- CoCp2 adsorbed on bare Pd(111), coverage 0.95 per nm², intact: r²SCAN+rVV10 (remark: partly dissociated, with a bond stretched by over 18%) deformation energy of the surface 0.32 eV, deformation energy of the adsorbate 4.38 eV, interaction energy of the deformed adsorbate and surface -6.94 eV, nonlocal dispersion term of the adsorption energy -1.04 eV
- the reaction Al(CH3CH(CH2)CH3)3Cl* → Al(CH3CH(CH2)CH3)2Cl* + CH3CH(CH2)CH3* on Al/Cu-terminated η2-CuAl(001) (axes b < c < a): RPBE//rev-vdW-DF2 activation barrier from the adsorbed reactant 0.77 eV
- PdSi (Pnma, orthorhombic), isolated 1.12 nm thick (100) slab, 16 atomic layers, both faces Si-terminated and cut 0.97 Å above the next Pd layer: RPBE on rescaled r²SCAN geometries density of states at the Fermi level 0.378 states/(eV atom)
- α-Al$_{2}$O$_{3}$, Na$_{\mathrm{Al}}$ center, net spin 2 μB at charge 0 and 1 μB at charge -1: HISS (remark: this method missed its lab check) transition level above valence band (0/-1) 1.62 eV, transition level below conduction band (0/-1) 7.82 eV